Relaxed structures from a DFT study of N2H4 adsorbed on Si(110), with one H on each top Si atom

They can include metastable forms and reference structures, such as a clean host or a free molecule. Learned potentials proposed many of the starting structures, and made any amorphous part.

A slab (H28N2Si60), relaxed in r2SCAN+rVV10 with the first 24 atoms held:
90
Lattice="11.531 0 0 0 10.8715 0 0 0 27" pbc="T T F"
H 0 0.874 5
H 3.844 0.874 5
H 7.687 0.874 5
H 1.922 3.203 5
H 5.766 3.203 5
H 9.609 3.203 5
H 0 6.309 5
H 3.844 6.309 5
H 7.687 6.309 5
H 1.922 8.639 5
H 5.766 8.639 5
H 9.609 8.639 5
Si 0 0 6.214
Si 3.844 0 6.214
Si 7.687 0 6.214
Si 1.922 4.077 6.214
Si 5.766 4.077 6.214
Si 9.609 4.077 6.214
Si 0 5.436 6.214
Si 3.844 5.436 6.214
Si 7.687 5.436 6.214
Si 1.922 9.513 6.214
Si 5.766 9.513 6.214
Si 9.609 9.513 6.214
Si 0 1.358 8.129
Si 3.844 1.358 8.129
Si 7.688 1.357 8.13
Si 1.922 2.716 8.125
Si 5.767 2.716 8.128
Si 9.609 2.717 8.129
Si 0 6.797 8.128
Si 3.845 6.797 8.126
Si 7.688 6.796 8.129
Si 1.922 8.155 8.129
Si 5.766 8.155 8.129
Si 9.61 8.156 8.13
Si 1.923 4.079 10.038
Si 5.766 4.077 10.045
Si 9.61 4.077 10.048
Si 0.001 5.436 10.046
Si 3.844 5.434 10.038
Si 7.688 5.436 10.048
Si 0.003 0.001 10.051
Si 3.844 0.002 10.051
Si 7.687 -0.001 10.051
Si 1.924 9.511 10.052
Si 5.764 9.511 10.052
Si 9.611 9.514 10.05
Si 0.009 1.369 11.967
Si 3.841 1.371 11.966
Si 7.686 1.365 11.967
Si 1.925 2.741 11.968
Si 5.766 2.728 11.971
Si 9.611 2.72 11.969
Si 0.002 6.787 11.971
Si 3.843 6.768 11.97
Si 7.687 6.795 11.968
Si 1.928 8.141 11.967
Si 5.758 8.143 11.967
Si 9.612 8.15 11.966
Si 1.919 4.087 13.902
Si 5.769 4.085 13.893
Si 9.611 4.086 13.88
Si 0 5.429 13.891
Si 3.848 5.423 13.906
Si 7.689 5.428 13.879
Si 1.924 9.519 13.871
Si 5.764 9.52 13.872
Si 9.611 9.522 13.873
Si 0.004 10.864 13.873
Si 3.844 10.866 13.871
Si 7.687 10.862 13.873
H 1.889 3.131 15.046
H 3.869 6.4 15.034
H 0.005 0.857 15.094
H 3.843 0.86 15.093
H 7.686 0.857 15.092
H 5.798 3.187 15.086
H 9.605 3.21 15.092
H 7.694 6.304 15.091
H 11.515 6.318 15.092
H 1.925 8.655 15.095
H 5.762 8.658 15.094
H 9.613 8.655 15.091
H 3.262 3.39 16.818
H 2.615 6.091 16.763
N 3.549 4.351 16.956
N 2.37 5.15 17.049
H 4.118 4.398 17.796
H 2.007 5.194 17.997

A slab (H28N2Si60), relaxed in r2SCAN+rVV10 with the first 24 atoms held:
90
Lattice="11.531 0 0 0 10.8715 0 0 0 27" pbc="T T F"
H 0 0.874 5
H 3.844 0.874 5
H 7.687 0.874 5
H 1.922 3.203 5
H 5.766 3.203 5
H 9.609 3.203 5
H 0 6.309 5
H 3.844 6.309 5
H 7.687 6.309 5
H 1.922 8.639 5
H 5.766 8.639 5
H 9.609 8.639 5
Si 0 0 6.214
Si 3.844 0 6.214
Si 7.687 0 6.214
Si 1.922 4.077 6.214
Si 5.766 4.077 6.214
Si 9.609 4.077 6.214
Si 0 5.436 6.214
Si 3.844 5.436 6.214
Si 7.687 5.436 6.214
Si 1.922 9.513 6.214
Si 5.766 9.513 6.214
Si 9.609 9.513 6.214
Si 0 1.358 8.129
Si 3.845 1.358 8.129
Si 7.687 1.358 8.129
Si 1.922 2.716 8.128
Si 5.766 2.717 8.127
Si 9.609 2.717 8.129
Si 0 6.796 8.129
Si 3.843 6.797 8.126
Si 7.688 6.796 8.127
Si 1.922 8.155 8.129
Si 5.766 8.155 8.129
Si 9.608 8.155 8.129
Si 1.922 4.077 10.047
Si 5.766 4.077 10.044
Si 9.609 4.076 10.048
Si 0 5.435 10.047
Si 3.845 5.434 10.04
Si 7.687 5.435 10.044
Si 1.924 9.514 10.049
Si 5.767 9.512 10.05
Si -0.001 10.87 10.048
Si 3.847 0.003 10.052
Si 7.685 0.004 10.052
Si 9.606 9.513 10.05
Si 3.853 1.368 11.969
Si 7.678 1.369 11.971
Si 11.529 1.358 11.966
Si 1.922 2.713 11.965
Si 5.765 2.747 11.981
Si 9.607 2.718 11.969
Si 0 6.795 11.967
Si 3.846 6.789 11.959
Si 7.689 6.782 11.969
Si 5.769 8.147 11.967
Si 9.606 8.15 11.968
Si 1.925 8.151 11.966
Si 1.919 4.084 13.871
Si 5.771 4.094 13.923
Si 9.61 4.084 13.88
Si -0.001 5.427 13.877
Si 3.839 5.427 13.873
Si 7.694 5.432 13.896
Si 1.924 9.522 13.874
Si 5.766 9.519 13.875
Si 9.607 9.521 13.875
Si 0 10.861 13.875
Si 3.846 10.865 13.876
Si 7.686 10.866 13.878
H 0.002 0.862 15.09
H 3.846 0.859 15.096
H 7.684 0.859 15.097
H 5.747 3.134 15.063
H 1.924 3.214 15.09
H 9.619 3.209 15.093
H 0.005 6.299 15.092
H 3.778 6.341 15.056
H 7.741 6.345 15.076
H 5.764 8.646 15.092
H 1.925 8.652 15.091
H 9.607 8.652 15.092
H 4.248 3.969 16.629
H 5.362 6.244 16.608
N 5.689 5.316 16.862
N 4.644 4.5 17.397
H 6.397 5.419 17.578
H 3.899 5.06 17.798

A slab (H28N2Si60), relaxed in r2SCAN+rVV10 with the first 24 atoms held:
90
Lattice="11.531 0 0 0 10.8715 0 0 0 27" pbc="T T F"
H 0 0.874 5
H 3.844 0.874 5
H 7.687 0.874 5
H 1.922 3.203 5
H 5.766 3.203 5
H 9.609 3.203 5
H 0 6.309 5
H 3.844 6.309 5
H 7.687 6.309 5
H 1.922 8.639 5
H 5.766 8.639 5
H 9.609 8.639 5
Si 0 0 6.214
Si 3.844 0 6.214
Si 7.687 0 6.214
Si 1.922 4.077 6.214
Si 5.766 4.077 6.214
Si 9.609 4.077 6.214
Si 0 5.436 6.214
Si 3.844 5.436 6.214
Si 7.687 5.436 6.214
Si 1.922 9.513 6.214
Si 5.766 9.513 6.214
Si 9.609 9.513 6.214
Si -0.001 1.36 8.128
Si 3.845 1.361 8.128
Si 7.688 1.36 8.129
Si 1.922 2.718 8.128
Si 5.766 2.719 8.129
Si 9.61 2.719 8.129
Si 0 6.794 8.129
Si 3.844 6.794 8.129
Si 7.688 6.793 8.13
Si 1.922 8.153 8.126
Si 5.766 8.153 8.129
Si 9.609 8.153 8.129
Si 0 0 10.045
Si 7.688 0 10.047
Si 1.921 4.076 10.048
Si 5.764 4.077 10.05
Si 3.842 5.437 10.05
Si 7.688 5.433 10.05
Si 1.921 9.514 10.041
Si 5.766 9.514 10.047
Si 9.61 9.513 10.047
Si 3.843 10.87 10.044
Si 9.612 4.075 10.051
Si 0.001 5.438 10.05
Si 0.001 1.343 11.974
Si 3.842 1.351 11.968
Si 7.688 1.359 11.968
Si 1.919 2.709 11.965
Si 5.763 2.713 11.968
Si 9.614 2.712 11.969
Si 0.007 6.805 11.965
Si 3.836 6.806 11.964
Si 7.689 6.796 11.967
Si 1.921 8.179 11.972
Si 5.766 8.153 11.966
Si 9.611 8.156 11.969
Si 1.922 4.095 13.862
Si 5.764 4.087 13.873
Si 9.612 4.084 13.877
Si 3.845 5.434 13.87
Si 7.689 5.426 13.876
Si 11.53 5.434 13.873
Si 1.918 9.516 13.915
Si 5.768 9.521 13.875
Si 9.611 9.521 13.882
Si 0.001 10.864 13.902
Si 3.842 10.857 13.883
Si 7.689 10.863 13.878
H 1.934 8.548 15.049
H 3.878 0.888 15.077
H 7.684 0.866 15.092
H 11.497 0.898 15.088
H 1.926 3.231 15.085
H 5.757 3.22 15.092
H 9.616 3.217 15.095
H 0.003 6.298 15.093
H 3.842 6.297 15.091
H 7.687 6.296 15.092
H 5.769 8.647 15.091
H 9.598 8.643 15.092
H 1.898 1.69 16.492
N 1.986 10.633 16.942
H 2.96 10.354 17.013
N 1.787 1.125 17.327
H 1.452 10.054 17.577
H 2.49 1.431 17.993

A slab (H28N2Si60), relaxed in r2SCAN+rVV10 with the first 24 atoms held:
90
Lattice="11.531 0 0 0 10.8715 0 0 0 27" pbc="T T F"
H 0 0.874 5
H 3.844 0.874 5
H 7.687 0.874 5
H 1.922 3.203 5
H 5.766 3.203 5
H 9.609 3.203 5
H 0 6.309 5
H 3.844 6.309 5
H 7.687 6.309 5
H 1.922 8.639 5
H 5.766 8.639 5
H 9.609 8.639 5
Si 0 0 6.214
Si 3.844 0 6.214
Si 7.687 0 6.214
Si 1.922 4.077 6.214
Si 5.766 4.077 6.214
Si 9.609 4.077 6.214
Si 0 5.436 6.214
Si 3.844 5.436 6.214
Si 7.687 5.436 6.214
Si 1.922 9.513 6.214
Si 5.766 9.513 6.214
Si 9.609 9.513 6.214
Si 0 1.36 8.126
Si 3.844 1.36 8.129
Si 7.687 1.36 8.129
Si 1.922 2.719 8.129
Si 5.765 2.72 8.13
Si 9.61 2.719 8.129
Si 0 6.795 8.128
Si 3.844 6.794 8.129
Si 7.687 6.794 8.129
Si 1.923 8.153 8.128
Si 5.766 8.153 8.129
Si 9.609 8.152 8.128
Si 0.001 -0.001 10.041
Si 3.844 0 10.047
Si 7.687 -0.001 10.047
Si 5.765 4.079 10.05
Si 0.001 5.437 10.048
Si 7.689 5.436 10.05
Si 1.922 9.513 10.045
Si 5.765 9.512 10.047
Si 9.61 9.514 10.044
Si 1.921 4.075 10.05
Si 9.611 4.075 10.05
Si 3.841 5.437 10.051
Si 0.001 1.333 11.973
Si 3.843 1.357 11.969
Si 7.687 1.36 11.966
Si 1.915 2.707 11.965
Si 5.764 2.717 11.967
Si 9.617 2.706 11.964
Si 0.003 6.803 11.964
Si 3.839 6.8 11.969
Si 7.69 6.8 11.968
Si 1.921 8.169 11.974
Si 5.765 8.154 11.968
Si 9.611 8.162 11.968
Si 1.924 4.079 13.873
Si 5.764 4.087 13.876
Si 9.608 4.079 13.87
Si 0 5.418 13.862
Si 3.841 5.429 13.877
Si 7.689 5.426 13.873
Si 1.921 9.52 13.902
Si 5.764 9.521 13.878
Si 9.611 9.527 13.883
Si 0.004 10.867 13.916
Si 3.842 10.862 13.882
Si 7.685 10.864 13.875
H 11.52 0.964 15.049
H 3.854 0.869 15.092
H 7.684 0.866 15.091
H 1.919 3.215 15.093
H 5.766 3.217 15.092
H 9.612 3.216 15.092
H 3.837 6.296 15.095
H 7.696 6.293 15.092
H 11.528 6.282 15.084
H 1.956 8.615 15.089
H 5.769 8.647 15.092
H 9.574 8.624 15.077
H 11.491 7.809 16.5
N 11.474 9.744 16.932
H 10.511 10.052 17.04
N 0.121 8.379 17.322
H 0.52 10.315 17.536
H 10.971 8.099 18.022
